First-principles data

According to MS-PBEl, Sc8Si4CN (Cmmm) (remark: doubtful: it includes the strain energy of another functional's geometry) has a mixing energy relative to Sc4Si2N and Sc4Si2C in the I4/mmm structure of -1.587 meV atom⁻¹.